{"compound": "PtCu6", "space_group": "R-3, No. 148", "method": "DFT-LDA", "average DOS within approximately ±0.4 eV of the Fermi level [states/eV per atom]": 0.321}
{"compound": "Rb2PdPtO4", "space_group": "Pm, No. 6", "system": "neutral O vacancy (V_O) (site 1 of 2), simulation box of 32 atoms", "method": "r2SCAN meta-GGA", "remark": "doubtful: the average over energy may be far from the value at the Fermi level itself, and can even change the other way", "average DOS within approximately ±0.4 eV of the Fermi level [states/eV per atom]": 0.702}
{"compound": "fcc nickel", "system": "substitutional Cr impurity (Cr_Ni), 1 out of 27", "method": "optB88-vdW", "average DOS within approximately ±0.4 eV of the Fermi level [states/eV per atom]": 1.591, "spin polarization P close to the Fermi level [%]": -39.52, "maximum atom-resolved spin moment [μB]": 1.219}
{"compound": "La2Ir4NiGe3", "space_group": "P-4m2, No. 115", "system": "Pt substitutional on Ir (Pt_Ir) (site 2 of 3), 1 out of 12", "method": "BEEF-vdW", "average DOS within approximately ±0.4 eV of the Fermi level [states/eV per atom]": 0.670}